acac* → CH3C(O)CHC(CH2)O* + H* on the Ir(100) surface (acac: acetylacetonate) was studied in harmonic transition-state theory on optB88-vdW//rev-vdW-DF2 (remark: the same calculation in rev-vdW-DF2 missed its lab check on barriers), where its log10(k1/s⁻¹), forward step, T = 200 °C equals 6.8, its log10(k1/s⁻¹), forward step, T = 300 °C equals 7.7, its log10(k1/s⁻¹), forward step, T = 400 °C equals 8.4 and its log10 of the site-normalized backward rate constant in s⁻¹ at unit coverages, 300 °C equals 3.6.
Within HSE06-D3(BJ)//r2SCAN+rVV10 with a CCSD(T) cluster correction, the etch step (*O)3SiF + H(g) → (*O)2SiHF + *O• (H• breaking the Si-O back bond, from the Si side) on a-SiO2 surface, F surface density 4.1 nm⁻² (1.45 nm² cell, Si site starting with one 1.56 Å bond to F and 1.61, 1.62 and 1.63 Å bonds to O) (remark: not checked against measurements; one patch of a glass that a learned potential made; one site of one small amorphous model; the surface is metastable, as it has a lower form) is found to have an E_ads of the reactant prior to reaction (more negative = stronger binding) of -0.02 eV and a product energy with respect to the separated reactants of 1.13 eV.